Simulation summary

[Ge(C2H3O2)2(OH)4]2- (solvent: water) (octahedral, singlet, ligand bound by 2 carboxyl O; ligand, in any protonation state: acetate) was studied in B3LYP-D4/C-PCM with no outer waters, where its Ge-O(carboxy) bond length equals 2.099 Å, its shortest Ge–OH bond length equals 1.844 Å and its length of the longest germanium–hydroxide bond equals 1.871 Å.